{"formula": "NbGaAl2", "sg": "I-4m2", "xc": "r²SCAN", "average Bader volume of Nb [Å³]": 19.1, "average Bader volume of Ga [Å³]": 19.1, "average Bader volume of Al [Å³]": 12.1}
{"formula": "La2MnRh2", "sg": "#71", "xc": "r²SCAN", "average Bader volume of La [Å³]": 22.5, "average Bader volume of Mn [Å³]": 17.6, "average Bader volume of Rh [Å³]": 24.3}
{"formula": "LiSr2YTe4", "sg": "#10", "xc": "r²SCAN+rVV10", "average Bader volume of Li [Å³]": 4.5, "average Bader volume of Sr [Å³]": 20.1, "average Bader volume of Y [Å³]": 16.7, "average Bader volume of Te [Å³]": 50.0}
{"formula": "Al4Cr2O9", "sg": "P-3c1", "xc": "r²SCAN+U", "average Bader volume of Al [Å³]": 3.2, "average Bader volume of Cr [Å³]": 7.5, "average Bader volume of O [Å³]": 11.7}